- freestanding ZrO2 membrane with (010) faces and 6 cation layers, derived from the polar oIII polymorph (Pca2_1), polar c axis, -1.5% in-plane biaxial strain, unpassivated: r²SCAN on r²SCAN+rVV10 geometries (remark: not checked against measurements) E_surf (mean of both faces, relative to the equally strained crystal) 1.93 J/m^2, E_rel (ref. bulk m-phase, P21/c, at zero strain) 597.0 meV per cation, E_rel of the parent bulk at equal strain (ref. unstrained bulk m-phase, P21/c) 75.6 meV per cation, absolute vacuum-level difference between the two surfaces 0.00 eV
- non-crystalline HfO2 with 6.7 surface OH groups per square nanometer, tetrakis(dimethylamido)hafnium adsorbed on a full inhibitor layer of butylphosphonic acid (bound by BuPO3H2 + OH* → PC4H10O3* + H2O; 3.3 per nm²), 1.19 nm² surface unit cell: transition-state theory on optB88-vdW//r²SCAN+rVV10 (remark: not checked against measurements; one patch of a glass that a learned potential made; with estimated vibrations) Arrhenius desorption activation energy of the intact molecule at 250 °C 0.94 eV, common logarithm of k_des in s⁻¹ for the molecularly adsorbed species leaving intact at 150 °C 7.9, common logarithm of k_des in s⁻¹ for the molecularly adsorbed species leaving intact at 250 °C 10.1, common logarithm of k_des in s⁻¹ for the molecularly adsorbed species leaving intact at 350 °C 11.5
- adsorbed CH2CH2I on Ru(0001) with preadsorbed CH3 at 5.9 per nm², 1.02 nm² surface supercell: r²SCAN+rVV10//rev-vdW-DF2 (remark: the same calculation in rev-vdW-DF2 missed its lab check on clean surfaces; an adsorbed state may be short-lived) formation energy (gas-phase references: CH4, HI, H2) 1.24 eV
- dissociative electron attachment to gas-phase Pt(CO)2(NH3) producing Pt(CO)2⁻ and NH3: ωB97M-V//ωB97X-D3(BJ) (remark: not checked against measurements) thermochemical threshold at 0 K -0.38 eV
- SiCl3F* → SiCl3* + F* on the Si-terminated Mo5Si3(110) surface: harmonic transition-state theory on RPBE//rev-vdW-DF2 log10 of the site-normalized backward rate constant in s⁻¹ at unit coverages, 300 °C 1.4, log10 of the reaction probability per gas-surface collision at 300 °C -15.8
- OH-terminated α-cristobalite SiO2(101) bearing 4.9 single Si–OH groups per square nanometer, Si atom (in C2H9N2Si; bonded to N and 2 C, and to O of the surface) of the adsorbed product of the step O-SiMe2(NMe2)* + N2H4 → O-SiMe2(NHNH2)* + HNMe2 (earlier: SiMe2(NMe2)2 binds at O-H and loses NMe2 as HNMe2), adsorbate coverage of 0.61 per nm²: PBEsol ΔSCF on r²SCAN+rVV10 geometries (remark: not checked against measurements; the product may have lower forms) Si 2p3/2 XPS peak shift in binding energy, referenced to the Si site bonded to 2 N and 2 C in SiMe2(NMe2)2 gas 0.96 eV
- C (Fd-3m), B migration by the vacancy mechanism, path: the lowest for long-range travel, on C's site, paired with a vacancy of C, charge -2: r²SCAN (remark: the pair may not be bound; this method missed its lab check) minimum eigenvalue of ΔPij = Pij(saddle) − ⟨Pij(ground state)⟩, averaged over orientations, P being the elastic dipole tensor (positive for expansion) -26.7 eV, ΔP2 (ΔP1 ≤ ΔP2 ≤ ΔP3), principal values of the saddle-point elastic dipole minus the orientation-averaged ground-state dipole, positive = expansive 8.9 eV, max. principal value of the migration dipole tensor, transition state minus orientational average of the ground state (> 0 for expansion) 15.7 eV
- the gas-phase ion-pair formation e⁻ + Ta(NtBu)(NEt2)2 → Ta(NtBu)(NEt2)⁻ + NEt2⁺ (rearranged) + e⁻: r²SCAN-D4//ωB97X-D3(BJ) (remark: not checked against measurements) thermochemical threshold at 0 K 8.54 eV
- CH3C(C)C(CH)CH3_ads → CH3C(C)CCH3_ads + CH_ads step on the Ru/Si-terminated surface of CsCl-type RuSi(110): rev-vdW-DF2 dTS(C–C) of the breaking bond 2.07 Å, rigid-slab imaginary frequency at the first-order saddle point, given as a positive number 310 cm-1, net Bader charge on the adsorbate in the activated complex -2.00 e, ZPE correction to the forward barrier -0.08 eV
- InGaZnO4 quenched into the amorphous state at 270 K ps⁻¹, Ga atom (bonded to 4 O at 1.82 to 1.94 Å), no defects, quench #2: r²SCAN with semicore states (remark: such values missed their lab check; a learned potential made the glass) ⁷¹Ga NMR quadrupolar coupling parameter C_Q 22.5 MHz
- gas-phase reaction GeH3(NEtMe) → GeH3(NHMe) + C2H4: transition-state theory on ωB97M-V//PBE0-D3(BJ) (remark: not checked against measurements) log10 of the high-pressure-limit unimolecular rate constant k∞ in s⁻¹ at 200 °C -16.8, log10 of the high-pressure-limit unimolecular rate constant k∞ in s⁻¹ at 300 °C -11.5, log10 of the high-pressure-limit unimolecular rate constant k∞ in s⁻¹ at 400 °C -7.8
- e + SiHClBr2 → Cl + SiHBr2+ + 2e (dissociative ionization, gas phase): r²SCAN-D4//ωB97X-D3(BJ) (remark: not checked against measurements) thermochemical threshold at 0 K 12.24 eV
- β-gallium oxide, Sb_Ga center, charge +2, on the Ga site with 6 O at 1.94 to 2.07 Å, atom: O with 3 Ga at 1.93 to 2.19 Å and 1 Sb at 2.02 Å, 2.0 Å from the defect: HSE06 ΔSCF on r²SCAN geometries (remark: such values missed their lab check) O 1s binding energy shift with respect to the corresponding site in the pristine bulk 1.43 eV, O 1s core-level binding energy shift relative to the average over O sites in the perfect crystal 1.53 eV
- LuPtSn (P-62m, no. 189): r²SCAN cell parameter a 7.402 Å, c lattice constant 3.946 Å; vs experiment: a = 7.382, c = 3.902 Å (Fe2P type)
- Mo (110), bare, reaction aniline → NHPh* + H* (by N-H scission), 1.12 nm² supercell, gas pressure 10 Pa: transition-state theory on r²SCAN+rVV10 (remark: this method missed its lab check on sticking probabilities; assumes that the H is carried off) log10(net TOF / s⁻¹) at 150 °C, without competing reactions 4.1, log10(net TOF / s⁻¹) at 250 °C, without competing reactions 4.4, log10(net TOF / s⁻¹) at 350 °C, without competing reactions 4.3, log10(net TOF / s⁻¹) at 450 °C, without competing reactions 4.3
- amorphous In-Ga-Zn oxide (In:Ga:Zn = 1:3:6), Zn atom (bonded to 4 O; 2.52 Å from the defect) at an O vacancy holding two H (charge +2; as one H on metal and a hydroxyl; the missing O was bonded to 1 Ga and 3 Zn; nearest metals Ga at 1.8 Å, Zn at 2.1 Å, Zn at 2.3 Å, Zn at 2.8 Å and Zn at 3.3 Å): r²SCAN (remark: such values missed their lab check; a learned potential made the glass; the structure isn't a minimum in HSE06) ⁶⁷Zn NQCC (C_Q) 30.1 MHz, electric field gradient asymmetry parameter 0.68